Formula & System & Theory & Remark & Result \\
\hline
HCOOH adsorbed at the bare (001) face of β-Mo$_2$N & coverage 0.69 per nm², intact & r2SCAN+rVV10 & the surface is metastable, as it has a lower form & adsorption-induced deformation energy of the surface 0.32 eV; deformation energy of the adsorbate 3.34 eV; E$_{int}$ between the deformed adsorbate and surface -5.62 eV; adsorption energy contribution from nonlocal vdW correlation -0.35 eV; ΔZPVE upon adsorption 0.02 eV; largest harmonic wavenumber of the adsorbed species 3661 cm⁻¹ \\
amorphous HfO$_2$ with 6.7 OH/nm² & reaction C5H13O2Si* + H2O → C5H14O3Si + H* at a full inhibitor layer of trimethoxy(propyl)silane (bound by Si(nPr)(OMe)3 + H* → SiC5H13O2* + CH4O; 2.5 per nm²), 1.19 nm² cell & r2SCAN+rVV10 & this method missed its lab check on layers' densities and losses; a higher saddle may lie on the way; one patch of a glass that a learned potential made & activation energy E$_a$ referenced to the adsorbed state 1.46 eV; saddle-point energy relative to the isolated reactants 0.73 eV \\